Calculated properties

Compound, Space group, Case, Functional, Remark, Result
isolated W adatom at a close-packed step edge of Pd(100), -, -, transition-state theory on RPBE with PBEsol's prefactor, "the same calculation in r2SCAN+rVV10 missed its lab check on barriers; the adatom is metastable, as it's lower once it enters or rearranges the surface; the program warned about an electronic state; the slab's magnetism may be an artefact", rate per path of hopping along the step's foot (25 °C) 3.5e-08 s⁻¹; rate per path of hopping along the step's foot (100 °C) 0.00037 s⁻¹; rate per path of hopping along the step's foot (250 °C) 14 s⁻¹; rate per path of hopping along the step's foot (400 °C) 4900 s⁻¹
reaction Al(CH3)3* → Al(CH3)2* + CH3* on Al/Sc-terminated Al3Sc(111) precovered with 2.5 Me-amd per nm², -, "2.03 nm² cell, Me-amd: N,N'-dimethylacetamidinate", optB88-vdW//rev-vdW-DF2, "this method puts whole depositions too far uphill; the layer rearranges into a higher form than its reference, and a lower one may exist", reaction energy (each species adsorbed separately) -0.13 eV
near-interface H_i at the InP(001)/pseudomorphic In0.5Ga0.5As interface, -, "1.1 Å into the InP from interface 1, bonded to 1 P at charge +1, bonded to 2 In at charge -1", hybrid DFT (HSE06), one site in one model; its depth differs with its charge, "net spin moment (charge state +1) 0.00 μB; length of the H atom's shortest bond, to P (charge state +1) 1.419 Å; intrinsic atomic orbital (IAO) charge of the H atom (charge state +1) -0.04 e"
hexagonal molybdenum ditelluride, -, point defect Ge_{Mo}, r²SCAN+rVV10 with HSE06 band edges, not converged with the cell's size; a charge may not be stable, transition level above valence band (+1/0) 0.30 eV; transition level below conduction band (+1/0) 0.89 eV
4H-SiC (P63mc) with O on 2.78% of the Si sites (1.3×10²¹ cm⁻³), -, "periodic array of neutral dopants, site beside 4 C (hexagonal), at the undoped r2SCAN lattice, site symmetry m, no spin-orbit coupling", TASK on r²SCAN geometries, "not checked against measurements; another form is close in energy, and other methods may prefer it", calculated mean energy of the majority-spin impurity band in the gap (above the valence band edge) 0.50 eV; calculated bottom of the majority-spin impurity band in the gap (above the valence band edge) 0.30 eV; calculated top of the majority-spin impurity band in the gap (above the valence band edge) 0.77 eV; filling of the majority-spin impurity band in the gap 100 %; share on O of the majority-spin impurity band in the gap 20 %; share on O's neighbors of the majority-spin impurity band in the gap 45 %
diamond cubic Si, Fd-3m, "In on Si's site next to S on Si's site, charge 0, spin 1/2, about C3v symmetry, nucleus: Si with 4 Si at 2.35 to 2.37 Å, 3.76 Å from the atom with the most spin, mean of 6 alike", hybrid DFT (HSE06), probably depends on the cell's size; the isotropic part lacks core polarization, principal ²⁹Si hyperfine value (smallest in size) -17.3 MHz; principal ²⁹Si hyperfine value (middle in size) -18.4 MHz; principal ²⁹Si hyperfine value (largest in size) -20.7 MHz
gas-phase proton-transfer reaction TaClI4 + HCl → TaCl2I3 + HI, -, -, CCSD(T)//ωB97X-D3(BJ), the same calculation in ωB97M-V missed its lab check on transition metals' reaction enthalpies, reaction enthalpy at 298 K -11.0 kJ/mol
wurtzite cadmium sulfide, -, "point defect Br_{S}, with the pure elements as reservoirs", rev-vdW-DF2 with HSE06 band edges, not checked against measurements, formation energy with Fermi level in mid gap -0.20 eV; most stable charge with Fermi level in mid gap 1 e
CpH(ads) → Cp(ads) + H(ads) on Cu(111), -, -, RPBE//rev-vdW-DF2, not checked against measurements, reaction energy (each species adsorbed separately) -0.25 eV
polar orthorhombic (Pca21) Hf0.75Zr0.25O2 with Y on 12.5% of the cation sites and compensating vacancies on 3.12% of the O sites, -, "stress-free, one quasi-random Hf21Zr7Y4O62 cell", hybrid DFT (HSE06), not checked against measurements, lattice constant a 5.261 Å; lattice constant b 5.078 Å; lattice constant c 5.126 Å
symmetrically dimerized bare diamond(100)(2×1) surface, -, "C atom (bonded to 3 H and C; C-C 1.49 Å) of intact adsorbed acetylacetone (enol), coverage 0.99 per nm²", r²SCAN+rVV10, "at best metastable, as a reacted form is lower", bond length C-H 1.09 Å; height above the adsorbate-free surface's top heavy atom 2.5 Å
"V_O complex with 2 N replacing 2 neighboring O, near the a-HfO2/a-InGa3Zn2O8 interface", -, 0.2 Å into the amorphous HfO2 from interface 1, DFT (r2SCAN), one site in one model; shallow levels aren't counted; includes a wider rearrangement of the stack; the defect moves or rebonds away from this site; a nearby site is lower; a lower state of another sort isn't counted; a more oxidized form may be more stable, stable charge with the Fermi level at the VBM of amorphous InGa3Zn2O8 6 e
an O vacancy near the interface of SiO2 on Si(110), -, "2.4 Å into the amorphous SiO2 from interface 1, at a site bonded to 2 Si", hybrid DFT (HSE06), one site in one model; a metastable level; not converged with the cell's size; this method missed its lab check; includes rebonding, mass-weighted displacement ΔQ between the charge states (+2/+1) 10.6 amu^½ Å
the transition state of the gas-phase protolysis WOCl4 + HBr → WOBrCl3 + HCl, -, singlet path, ωB97X-D3(BJ), -, W-Cl distance (breaking bond) 2.57 Å; W-Cl Mayer bond order (breaking bond) 0.53; H-Br distance (breaking bond) 1.81 Å; H-Br Mayer bond order (breaking bond) 0.35; W-Br distance (forming bond) 2.75 Å; W-Br Mayer bond order (forming bond) 0.57
interstitial O in amorphous In-Zn oxide (In:Zn = 1:3), -, "at a site where it rests at charge 0 as a peroxide ion, with O bonded to Zn at 1.94 Å, Zn at 2.08 Å, Zn at 2.15 Å, and O bonded to Zn at 1.99 Å, Zn at 2.14 Å, Zn at 2.29 Å", DFT (r2SCAN), "a learned potential made the glass; not checked against measurements, and a related check on crystals missed; a single hole may be bound too weakly; one site in one model; includes a lasting rearrangement of the glass; a lower form of another sort isn't counted", transition level below conduction band (0/-1) 0.09 eV
clean GaN(10-10) surface, -, "ordered monolayer of the alcohol C18H38O (R-OH → RO* + H*, R = octadecyl, H* on a surface anion)", optB88-vdW on rev-vdW-DF2 geometries, "not checked against measurements; a small difference, which magnifies errors", "reaction energy per added molecule (on going from 2.43 to 3.04 per nm², negative if favourable) -4.9 eV; reaction energy per added molecule (on going from 3.04 to 4.06 per nm², negative if favourable) -4.9 eV"